Simulation summary

SiO2 (Fd-3m)
functional: non-SCC DFTB (tight binding)
total-energy difference E − E_P41212: 27.00 meV per atom